BiSbTe3 (space group R-3m, #166), R-3m site ordering, fraction of unlike pairs = 33%
functional: PBE+D3(BJ)
relative energy taking the R-3m atomic ordering with 0% unlike-species pairs as zero: 0.624 meV per atom